Calculated properties

AlMe2(OiPr) adsorbed on Si(100)-(2×1), with one H on each dimer atom, coverage 0.85 per nm², reacted: its O on 1 Si, its Al on 1 Si, inserted into a surface bond, and in the surface 1 Si-Si bond opened by ωB97M-V//r²SCAN+rVV10 (remark: not checked against measurements; counts from the monomer, though the vapour can be largely dimers; other products may be lower) -> reactive adsorption energy from the gas (negative if exothermic) -1.16 eV
MoO<sub>2</sub>Cl<sub>2</sub> on hydroxylated wurtzite ZnO (10-10) with 3.0 on-top OH, 3.0 bridging OH and 3.0 co-adsorbed H<sub>2</sub>O molecules per nm², coverage 0.75 per nm², reacted: split into MoO3HCl (with OH from the surface, unbound) and Cl (on Zn), 1 Mo-Cl bond opened by RPBE-D3//r²SCAN+rVV10 (remark: not checked against measurements; other products may be lower) -> reactive adsorption energy from the gas (negative if exothermic) -1.42 eV
SiI<sub>4</sub> on a (2×2)-O overlayer at hcp hollows on Ru(0001), θ_O = 1/4 ML, coverage 0.99 per nm², reacted: split into SiI (on O and Ru) and 3 × I (on Ru), 3 I-Si bonds opened by r²SCAN+rVV10 (remark: not checked against measurements; other products may be lower) -> reactive adsorption energy from the gas (negative if exothermic) -6.03 eV
Hf(OiPr)4 adsorbed on amorphous SiO2 with 2.1 OSiMe3 and 2.1 OH per nm², coverage 0.69 per nm², reacted: split into HfSiC12H30O4 (with C3H9OSi from the surface, on O) and C3H7O (on Si), 1 Hf-O bond opened by RPBE-D3//r²SCAN+rVV10 (remark: not checked against measurements; one small patch, and a learned potential made the glass; counts from the monomer, though the vapour can be largely dimers; the surface is metastable, as it has a lower form; other products may be lower) -> reactive adsorption energy from the gas (negative if exothermic) -0.67 eV
hexafluoroacetylacetone (enol) adsorbed on bare rutile SnO2(110), coverage 0.78 per nm², reacted: split into C5HO2F6 (on Sn) and H (on O), 1 O-H bond opened by RPBE-D3//r²SCAN+rVV10 (remark: not checked against measurements; depends on the slab's thickness; other products may be lower) -> reactive adsorption energy from the gas (negative if exothermic) -2.15 eV
acetylacetone (enol) adsorbed on hydroxylated monoclinic HfO2(001), with 7.6 bridging OH per nm², coverage 0.95 per nm², reacted: split into C5H7O2 (on Hf) and H (on O), 1 O-H bond opened by rev-vdW-DF2//r²SCAN+rVV10 (remark: not checked against measurements; other products may be lower) -> reactive adsorption energy from the gas (negative if exothermic) -1.14 eV
Hf(NEtMe)4 adsorbed on β-Si3N4(0001) with 6.0 OH and 6.0 NH per nm², coverage 0.67 per nm², reacted: HfC12H33N4 (with H from the surface, on O) by rev-vdW-DF2//r²SCAN+rVV10 (remark: not checked against measurements; the surface is metastable, as it has a lower form; other products may be lower) -> reactive adsorption energy from the gas (negative if exothermic) -1.74 eV
H<sub>2</sub>O adsorption on the bare tetragonal-phase SrTiO<sub>3</sub>(001) slab, SrO termination, coverage 0.83 per nm², reacted: split into OH (on Sr) and H (on O), 1 O-H bond opened by ωB97M-V//r²SCAN+rVV10 (remark: the real surface's reconstruction is left out; other products may be lower) -> reactive adsorption energy from the gas (negative if exothermic) -1.45 eV
B2H6 adsorbed on bare Ge(100), with buckled dimers (p(2×2)), coverage 0.78 per nm², reacted: 1 of its B on 1 Ge, 1 of its H on 1 Ge, rearranged, and in the adsorbate 1 B-H bond opened by RPBE-D3//r²SCAN+rVV10 (remark: the same calculation in r2SCAN+rVV10 missed its lab check; other products may be lower) -> reactive adsorption energy from the gas (negative if exothermic) -0.32 eV
AlH3(NMe3) adsorbed on bare Cu(111), coverage 1.14 per nm², reacted: split into AlC3H11N (on Cu) and H (on Cu), 1 Al-H bond opened by r²SCAN+rVV10 (remark: this method missed its lab check; other products may be lower) -> reactive adsorption energy from the gas (negative if exothermic) -1.98 eV
AlH3(NMe3) adsorbed on Ir(111), with a quarter layer of O in fcc hollows (2×2), coverage 0.98 per nm², reacted: split into AlC3H11N (on Ir and O) and H (on Ir), 1 Al-H bond opened by vdW-DF2 (remark: not checked against measurements; other products may be lower) -> reactive adsorption energy from the gas (negative if exothermic) -3.34 eV
ZrCp(NMe2)3 adsorbed on amorphous InGaZnO4 with 6.9 OH per nm², coverage 0.86 per nm², reacted: ZrC11H24N3 (with H from the surface, on Ga and O) by HSE06-D3//r²SCAN+rVV10 (remark: not checked against measurements; one small patch, and a learned potential made the glass; the surface is metastable, as it has a lower form; other products may be lower) -> reactive adsorption energy from the gas (negative if exothermic) -2.42 eV
AlMe2(OiPr) adsorbed on bare W(110), coverage 0.88 per nm², reacted: split into AlC4H10O (on W) and CH3 (on W), 1 Al-C bond opened by vdW-DF2 (remark: the same calculation in r2SCAN+rVV10 missed its lab check; counts from the monomer, though the vapour can be largely dimers; other products may be lower) -> reactive adsorption energy from the gas (negative if exothermic) -1.65 eV
trimethyl indium adsorbed on the bare (110) facet of GaAs, coverage 0.74 per nm², reacted: split into InC2H6 (on As) and CH3 (on Ga), 1 In-C bond opened by HSE06-D3//r²SCAN+rVV10 (remark: the same calculation in r2SCAN+rVV10 missed its lab check; other products may be lower) -> reactive adsorption energy from the gas (negative if exothermic) -2.03 eV
AlMe2(OiPr) adsorbed on bare α-Al2O3(0001), coverage 0.73 per nm², reacted: split into AlC4H10O (on Al and O) and CH3 (on Al), 1 Al-C bond opened by rev-vdW-DF2//r²SCAN+rVV10 (remark: not checked against measurements; counts from the monomer, though the vapour can be largely dimers; other products may be lower) -> reactive adsorption energy from the gas (negative if exothermic) -4.66 eV
bare m-ZrO<sub>2</sub>(-111) with adsorbed CF<sub>2</sub>, coverage 0.75 per nm², reacted: split into CF (on O and Zr) and F (on Zr), 1 C-F bond opened by ωB97M-V//r²SCAN+rVV10 (remark: not checked against measurements; other products may be lower) -> reactive adsorption energy from the gas (negative if exothermic) -3.26 eV
CF<sub>3</sub>COOH adsorbed on Mo(110)-(2×1)-O with 0.5 ML O in threefold hollows, coverage 0.89 per nm², reacted: split into C2O2F3 (on Mo) and H (on Mo), 1 O-H bond opened by vdW-DF2 (remark: not checked against measurements; other products may be lower) -> reactive adsorption energy from the gas (negative if exothermic) -1.12 eV
H2O2 adsorbed on bare InP(110), coverage 0.68 per nm², reacted: split into O (on P) and OH2 (on In), 1 O-O and 1 O-H bonds opened and 1 O-H bond formed by r²SCAN+rVV10 (remark: this method missed its lab check; other products may be lower) -> reactive adsorption energy from the gas (negative if exothermic) -4.28 eV
N<sub>2</sub>O adsorbed on H-terminated 4H-SiC(0001), with one H on each top Si atom, coverage 1.02 per nm², reacted: split into N2 (unbound) and OH (with H from the surface, on Si), 1 N-O bond opened by rev-vdW-DF2//r²SCAN+rVV10 (remark: not checked against measurements; other products may be lower) -> reactive adsorption energy from the gas (negative if exothermic) -3.71 eV
SiHCl<sub>3</sub> on bare TiO<sub>2</sub> anatase (101), coverage 0.86 per nm², reacted: split into SiHCl2 (on O and Ti) and Cl (on Ti), 1 Si-Cl bond opened by r²SCAN+rVV10 (remark: not checked against measurements; other products may be lower) -> reactive adsorption energy from the gas (negative if exothermic) -1.78 eV
NO/NiSi(010) adsorption system, bare substrate, Pnma axes with b < a and b < c, coverage 0.89 per nm², reacted: split into N (on Ni and Si) and O (on Si), 1 N-O bond opened by r²SCAN+rVV10 (remark: not checked against measurements; the thin slab distorts; the surface is metastable, as it has a lower form; other products may be lower) -> reactive adsorption energy from the gas (negative if exothermic) -6.07 eV
N<sub>2</sub>O/O-terminated TiN(111), O filling the next N layer, one in three O bearing H, coverage 1.08 per nm², reacted: split into N2 (unbound) and O (on Ti), 1 N-O bond opened by r²SCAN+rVV10 (remark: not checked against measurements; an idealized termination; other products may be lower) -> reactive adsorption energy from the gas (negative if exothermic) -3.31 eV
SiMe3(OMe) adsorbed on bare cubic TaN(100), distorted, coverage 0.65 per nm², reacted: split into SiC3H9 (on N) and CH3O (on Ta), 1 Si-O bond opened by rev-vdW-DF2 (remark: the same calculation in r2SCAN+rVV10 missed its lab check; the thin slab distorts; the surface is metastable, as it has a lower form; other products may be lower) -> reactive adsorption energy from the gas (negative if exothermic) -1.35 eV
TaCl<sub>5</sub> on an initially clean (110) surface of RuAl, coverage 1.00 per nm², reacted: split into TaCl4 (on Al and Ru) and Cl (on Al and Ru), 1 Ta-Cl bond opened by r²SCAN+rVV10 (remark: this method missed its lab check; other products may be lower) -> reactive adsorption energy from the gas (negative if exothermic) -4.18 eV
O<sub>3</sub>(ads) on clean Pd(111), coverage 0.95 per nm², reacted: split into O2 (on Pd) and O (on Pd), 1 O-O bond opened by r²SCAN+rVV10 (remark: this method missed its lab check; other products may be lower) -> reactive adsorption energy from the gas (negative if exothermic) -4.21 eV
SiHMe3 adsorbed on fluorinated β-Ga2O3(010), with 2.9 terminal F and 8.7 bridging F per nm², coverage 0.73 per nm², reacted: split into SiC3H9 (on F) and H (on Ga), 1 Si-H bond opened by RPBE-D3//r²SCAN+rVV10 (remark: not checked against measurements; the surface is metastable, as it has a lower form; other products may be lower) -> reactive adsorption energy from the gas (negative if exothermic) -1.61 eV
diethylzinc on clean Co(0001), coverage 0.68 per nm², reacted: split into ZnC2H5 (on Co) and C2H5 (on Co), 1 Zn-C bond opened by vdW-DF2 (remark: the same calculation in r2SCAN+rVV10 missed its lab check; other products may be lower) -> reactive adsorption energy from the gas (negative if exothermic) -0.99 eV
AlEt3 adsorbed on bare Pt(111), coverage 0.94 per nm², reacted: split into AlC2H5 (on Pt) and 2 × C2H5 (on Pt), 2 Al-C bonds opened by r²SCAN+rVV10 (remark: this method missed its lab check; counts from the monomer, though the vapour can be largely dimers; other products may be lower) -> reactive adsorption energy from the gas (negative if exothermic) -4.62 eV
hexafluorobutadiene adsorbed on bare CoSi2(111), ending in a Si-Co-Si trilayer, coverage 0.91 per nm², reacted: split into C4F5 (on Co and Si) and F (on Si), 1 C-F bond opened by r²SCAN+rVV10 (remark: not checked against measurements; other products may be lower) -> reactive adsorption energy from the gas (negative if exothermic) -3.55 eV
AlMe2Cl adsorbed on GaN(0001), with three F for every four top Ga atoms, coverage 0.95 per nm², reacted: split into AlC2H6 (on F and Ga) and Cl (on Ga), 1 Al-Cl bond opened by RPBE-D3//r²SCAN+rVV10 (remark: not checked against measurements; the slab has an unscreened polarization field; counts from the monomer, though the vapour can be largely dimers; other products may be lower) -> reactive adsorption energy from the gas (negative if exothermic) -3.43 eV
InMe3 adsorbed on bare α-MoO3(010), coverage 0.77 per nm², reacted: split into InC2H6 (on O) and CH3 (on O), 1 In-C bond opened by RPBE-D3//r²SCAN+rVV10 (remark: not checked against measurements; electrons probably enter the slab's conduction band, so it's sensitive to the cell and method; other products may be lower) -> reactive adsorption energy from the gas (negative if exothermic) -1.42 eV
HCl(ads) on clean Al(111), coverage 0.91 per nm², reacted: split into Cl (on Al) and H (on Al), 1 Cl-H bond opened by vdW-DF2 (remark: the same calculation in r2SCAN+rVV10 missed its lab check; other products may be lower) -> reactive adsorption energy from the gas (negative if exothermic) -1.46 eV